BEEF-vdW gives the (10-10) surface of Zr3Ir2AuAl3 (P-62m) (18.9 Å film) (remark: doubtful: it includes the strain energy of another functional's geometry) a surface energy of 2.11 J/m².
DFT (PBEsol) predicts that the (110) surface of HfPdCuIn (F-43m) (11.3 Å film) has a surface energy of 1.69 J/m².